Task: estimate the PBEsol result for AcSc7In8F48 (R-3).
Answer: incompressibility 16 GPa